DFT results

r2SCAN gives Fe2IrGa (F-43m) a bulk elastic modulus of 198 GPa.